Simulation summary

An O atom (bonded to 1 In, 1 Ga and 1 Zn; 3.67 Å from the defect) at interstitial H (charge -1; as H on metal; nearest metals Ga at 1.5 Å, Ga at 3.6 Å, Ga at 3.6 Å and Zn at 3.9 Å) in low-density amorphous InGaZnO₄ (4.75 g/cm³) was studied in r2SCAN meta-GGA (remark: such values missed their lab check; a learned potential made the glass; usually not the lowest form at this charge), where its C_Q (e²qQ/h) of ¹⁷O equals 3.51 MHz and its asymmetry parameter η of the electric field gradient tensor equals 0.86.
Within r2SCAN meta-GGA, B1 hafnium nitride (r2SCAN structure) is found to have a Fermi velocity averaged over the Fermi surface of 11.7 ×10⁵ m/s.
A Ga atom (bonded to 5 O; 3.82 Å from the defect) at interstitial H (charge -1; as H on metal; nearest metals Zn at 1.6 Å, In at 1.9 Å, In at 3.0 Å, Zn at 3.3 Å and Zn at 3.3 Å) in In-Ga-Zn oxide (amorphous, 2:2:1 metal atomic ratio) was studied in HSE06 on r²SCAN geometries (remark: such values missed their lab check; a learned potential made the glass; usually not the lowest form at this charge; includes a lasting rearrangement of the glass), where its ⁷¹Ga quadrupolar coupling constant C_Q equals -10.1 MHz.
Within a collision-limit estimate on CCSD(T)//PBE0-D3(BJ), the gas-phase reaction [InCl2(OEt)]2 → 2 InCl2(OEt) (remark: not checked against measurements) is found to have a log10 of an upper bound on the high-pressure rate constant in s⁻¹ at 200 °C of -7.0, a log10 of an upper bound on the high-pressure rate constant in s⁻¹ at 300 °C of -2.2 and a log10 of an upper bound on the high-pressure rate constant in s⁻¹ at 400 °C of 1.2.
Within DD-RSH-CAM, As in an interstitial position in zincblende aluminum antimonide is found to have a d_min(As–Al), q = +1 of 2.64 Å, a d_min(As–Al), q = 0 of 2.40 Å and a d_min(As–Al), q = -1 of 2.34 Å.
Within r2SCAN meta-GGA, a Zn atom (bonded to 4 O; to 5 O without the defect; 3.61 Å from the defect) at an O vacancy holding two H (charge 0; as two H on metals; the missing O was bonded to 3 In and 1 Zn; nearest metals In at 2.0 Å, In at 2.5 Å, Zn at 2.5 Å, In at 2.7 Å and In at 2.8 Å) in In-Ga-Zn oxide (amorphous, 5:1:3 metal atomic ratio) (remark: such values missed their lab check; a learned potential made the glass; includes a lasting rearrangement of the glass) is found to have a ⁶⁷Zn NQCC (C_Q) of 32.4 MHz and an asymmetry parameter η of the electric field gradient tensor of 0.51.
Cu_Al at the Σ5 (310)[001] STGB of CsCl-type RuAl (one solute atom per 0.84 nm²) was studied in DFT (PBEsol) (remark: not checked against measurements), where its Rice-Wang embrittlement energy per solute atom, signed negative for embrittlers and positive for cohesion enhancers, solute not redistributed after cleavage equals 0.34 eV.
Within r²SCAN+rVV10, a single Ne atom on a pristine freestanding 1H-MoSe₂ monolayer (at the transition state for passing through) (remark: within the noise) is found to have a real wavenumber along the path with the sheet held still of 34 cm-1.
gaseous CoBr(CO)2 (name: bromodicarbonylcobalt) was studied in B2GP-PLYP-D3(BJ)//ωB97X-D3(BJ) (remark: not checked against measurements), where its vertical ionisation energy (VIE) equals 9.38 eV, its adiabatic ionization potential equals 8.99 eV, its vertical electron affinity equals 0.88 eV, its adiabatic electron affinity equals 1.46 eV and its anion vertical detachment energy equals 1.64 eV.
Within transition-state theory on rev-vdW-DF2//r²SCAN+rVV10, the reaction [C2H5O]* + Mo(NtBu)2(NMe2)2 → NMe2* + [C2H5O]Mo(NtBu)2(NMe2) (Mo(NtBu)2(NMe2)2 = bis(tert-butylimido)bis(dimethylamido)molybdenum) at a full inhibitor layer of ethanol (bound by EtOH → C2H5O* + ½ H2; 6.7 per nm²), less one molecule per cell, on W (110), bare (1.48 nm² cell, gas at 10 Pa) (remark: not checked against measurements; a higher saddle may lie on the way; an inhibitor lifts off the surface, over an unknown barrier; an unconfirmed saddle; the reference layer relaxed to a lower form; the separated products may be too high; with estimated vibrations) is found to have a log10 of the net rate per site in s⁻¹ at 150 °C, ignoring competing reactions of -37.7, a log10 of the net rate per site in s⁻¹ at 250 °C, ignoring competing reactions of -31.8 and a log10 of the net rate per site in s⁻¹ at 350 °C, ignoring competing reactions of -27.7.
CoTa₂ in I4/mcm, no. 140 (r2SCAN structure) was studied in LAK, where its Fermi velocity averaged over the Fermi surface equals 3.21 ×10⁵ m/s.
Within HSE06 ΔSCF on r²SCAN geometries, an In atom (neighbours O at 2.09, 2.10, 2.13, 2.19 and 2.20 Å; nearest metal In at 3.00 Å) in In-Ga-Zn oxide (amorphous, 5:1:6 metal atomic ratio) (defect-free, quenched sample 1) (remark: not checked against measurements; a learned potential made the glass) is found to have an In 3d core-level shift (CLS) from the mean In binding energy in the pristine film of 0.18 eV.